First-principles data

At the B3LYP-D4/C-PCM with no outer waters level, [Ba(H₂O)₉]²⁺(aq) (tricapped trigonal prismatic, singlet) shows a min. Ba–water bond length of 2.837 Å and a length of the longest barium–water bond of 2.857 Å.